Calculated properties

- tetragonal TaNb4Si3(100) surface [I4/mcm], d_slab = 10.0 Å: HSEsol mean density of states in a window of roughly ±0.2 eV centred on EF 0.561 states/eV per atom